Computed values

| compound | symmetry | system | functional | remark | result |
|---|---|---|---|---|---|
| H interstitial close to the Si(001)/Si3N4 interface | - | 2.1 Å into the Si from interface 1, bonded to 1 Si at charge +1, bonded to 1 Si at charge -1 | HSE06 hybrid DFT | one site in one model; its depth differs with its charge; this method missed its lab check | effective U for charge state 0 0.66 eV |
| interstitial In atom in a-SiO2 with an OH:Si ratio of 1:6 | - | charge 0 e, most stable site in each amorphous cell, cell-averaged | DD-PBE0 on r2SCAN geometries | not checked against measurements; the glass is a bond-switching model | formation energy with μ_In set to the energy of an isolated In atom -0.07 eV |
| Si_P in free-standing monolayer phosphorene | - | - | dielectric-dependent range-separated hybrid r2SCAN | depends on the cell's size; a charge is only barely stable; such values missed their lab check | (0/1+) defect level above the top of the valence band 0.04 eV; (0/1+) defect level below the bottom of the conduction band 2.11 eV; (+1/0) transition level referenced to vacuum -5.71 eV |
| NbP | I41md | free-standing 0.61 nm diameter [100] nanowire, 6 atoms per repeat, as Nb3P3 | PBEsol on rescaled r2SCAN geometries | this method missed its lab check on elements' work functions | work function 4.23 eV |
| non-crystalline In-Zn oxide of metal composition In:Zn = 1:3 | - | O atom (neighbours Zn at 1.98 Å (which has 4 O), Zn at 2.04 Å (4 O), Zn at 2.15 Å (5 O), In at 2.29 Å (5 O), Zn at 2.29 Å (5 O)), pristine, quenched model 2, 1 eV broadening, energies calibrated against the measured ZnO peak | LAK with a full core hole on r2SCAN geometries | not checked against measurements; a learned potential made the glass | cross section at the 1st of 3 maxima in the O K-edge NEXAFS spectrum 1.10 Mb; absolute height of the 2nd of 3 peaks in the oxygen K-edge absorption spectrum 0.87 Mb; O K-edge XANES peak cross-section (peak 3 of 3) 0.38 Mb |
| InGaZnO4 (amorphous, low density, 5.24 g/cm³) | - | Ga atom (bonded to 4 O; 3.33 Å from the defect) at an O vacancy (charge +2; the missing O was bonded to 2 In and 2 Zn; nearest metals Zn at 2.3 Å, In at 2.5 Å, Zn at 3.1 Å, Ga at 3.3 Å and In at 3.3 Å) | r2SCAN meta-GGA | not checked against measurements; a learned potential made the glass; without the cell's charged background, about 0.2 eV higher per unit of positive charge; with the core hole its sign may differ | Ga 1s binding energy shift in the initial-state approximation, relative to the Ga mean in the pristine film 0.38 eV; ΔE_B(Ga 1s, initial state) with respect to the same site in the defect-free cell 0.02 eV |
| amorphous Al2O3 with 7.2 OH/nm² | - | MoOCl4 adsorbed on a full inhibitor layer of acetylacetone (enol) (bound by Hacac + OH* → C5H7O2* + H2O; 3.6 per nm²), less one molecule per cell,, supercell area of 1.11 nm² | r2SCAN+rVV10 | not checked against measurements; a better pose may have been missed; one patch of a glass that a learned potential made; the slab has a lower form | E_ads of the molecule (negative = bound) -0.76 eV |
| surface reaction CH3_ads → CH2_ads + H_ads on single-crystal Ru(0001) | - | - | RPBE//rev-vdW-DF2 | - | forward activation barrier from the adsorbed reactant 0.48 eV |